{"compound": "wurtzite ZnS alloyed with Cd at 41.7% of the cation sites", "system": "zero stress, one Zn28Cd20S48 special quasirandom structure (SQS), single-domain", "method": "r2SCAN+rVV10", "clamped-ion piezoelectric constant e33 [C/m²]": -0.69, "internal-strain part of the piezoelectric constant e33 [C/m²]": 1.05, "clamped-ion elastic constant C33 [GPa]": 163}